With HSE06-D3(BJ)//r²SCAN+rVV10, we obtain for the etch step (*O)3SiF + Cl2(g) → (*O)2SiClF + *OCl (Cl2 breaking the Si-O back bond) on (101) surface of α-cristobalite SiO$_2$ with a single-silanol density of 4.9 nm⁻² (1.63 nm² surface cell) (remark: r2SCAN+rVV10 missed its lab check on barriers; a lower path may exist) an energy barrier from the adsorbed reactants to the transition state of 3.76 eV, a transition-state energy minus the sum of the isolated reactant energies of 3.41 eV, a back-reaction barrier of 1.48 eV and an overall activation energy (maximum energy increase from any state to any subsequent state) of 3.76 eV.
With ωB97M-V//r²SCAN+rVV10, we obtain for the reaction O-H* + Ti(OiPr)4 → O-Ti(OiPr)3* + iPrOH (first ligand exchange) on OH-covered bixbyite In$_2$O$_3$(111), bridging OH site density 3.4 per nm² (1.78 nm² surface cell) (remark: r2SCAN+rVV10 missed its lab check on barriers; a more strongly bound state lies off this path) an activation barrier from the adsorbed state of 0.46 eV.
With HSE06-D3(BJ)//r²SCAN+rVV10, we obtain for the etch step (*Ge)3GeBr + H2O(g) + H2O(g) → (*Ge)3Ge(OH) + HBr(g) + H2O(g) (H2O replacing Br, with a second H2O as the proton's relay) on Ge(111) with one Br bonded to every outermost Ge atom (1.25 nm² surface cell) (remark: r2SCAN+rVV10 missed its lab check on barriers; a higher saddle may lie on the way) an intrinsic activation energy (relative to the adsorbed reactant) of 1.39 eV, a relative energy of the transition state, with the separated reactants as zero of 0.91 eV and a reverse activation energy from the adsorbed products of 0.85 eV.
Calculations on the reaction SiH2* → SiH* + H* (further dissociation; following SiH4 → SiH3* + H* and then SiH3* → SiH2* + H*; the grafted Si is bonded to four W of the surface) on clean W(110) (1.13 nm² surface cell) with r²SCAN+rVV10 (remark: not checked against measurements) yield a ΔE‡ of 0.02 eV and a reverse barrier height E$_b$,rev of 0.47 eV.